We ran rev-vdW-DF2 on AlB3N4 (space group #187) (pressure: 6 GPa) and found that its effective mass of electrons is 0.46 mₑ.
When Y2Ge2Te5 (space group #164) is calculated with DFT (LDA), the effective mass of electrons is 0.17 mₑ.